DFT results

InB<sub>3</sub>N<sub>4</sub> (No. 44) (under an applied pressure of 3 GPa) was studied in rev-vdW-DF2, where its harmonic mean of the directional hole effective masses equals 0.734 m_0.
Within r2SCAN, BaCaZr<sub>2</sub>O<sub>6</sub> (No. 123) is found to have a conduction-band effective mass of 0.52 m_0.
Mn<sub>2</sub>Co<sub>4</sub>TlGa (No. 166) was studied in r2SCAN, where its magnetic moment per atom equals 1.38 Bohr magnetons per atom.
CdZn4O5 (I-4m2) was studied in r2SCAN, where its length of lattice vector a equals 3.281 angstrom, its c lattice constant equals 23.55 angstrom, its crystal density equals 5.946 g/cc and its average nearest-neighbor distance ⟨d<sub>NN</sub>⟩ equals 2.000 angstrom.